Simulation summary

Q: What does HSE06 give for Au4Sn [I4/m]?
A: The volume is 18.6 Å³ per atom.

Q: What does PBEsol give for ordered Ba0.5Sr0.5F [R-3m]?
A: The energy of formation is -2.88 eV per atom.

Q: What does r²SCAN+D3(BJ)-ATM give for BeZn3Se4 [Pm] (+2.4% biaxial strain in the (010) plane)?
A: The mean electronic relative permittivity is 6.144 and the long-wavelength refractive index (mean over directions) is 2.479.

Task: estimate the LDA+U result for BaIrSiO6 [P312].
Answer: net moment 0.12 μB per atom

Q: What does optB88-vdW give for CaAuLiGe2 [I-4m2]?
A: The density of states within about 0.2 eV of the Fermi level is 0.323 states/eV per atom.

Q: What does HSE06 give for Sr2NbO4 [I4/mmm] (+2% [110] uniaxial strain, lateral dimensions fixed) (remark: without LO-TO splitting)?
A: The top optical phonon is 579 cm⁻¹.

Q: What does PET-OMat-S (machine-learned potential) give for ordered In0.25Ga0.5Al0.25As [Amm2] (-1% uniaxial deformation along [100])?
A: The volume is 25.0 Å³ per atom.

Q: What does MACE-MPA-0 (machine-learned potential) give for Ti3AsN2 [P6_3/mmc]?
A: The lowest optical phonon at the zone centre (negative if imaginary) is 86.86 cm⁻¹.